{"compound": "NaLaZr2O6", "space_group": "Fm-3m, #225", "method": "MACE-MPA-0+D3(BJ) (machine-learned potential)", "E − E(I-42m) [meV per atom]": 122.8}